* Hg3Zn2Te5 (R3m): Stillinger-Weber (force field) volume 31.4 Å³/atom
* rucklidgeite (Bi2PbTe4): DFT-LDA energy of formation -0.26 eV/atom; vs experiment: formation enthalpy -168.5 kJ/mol (298 K)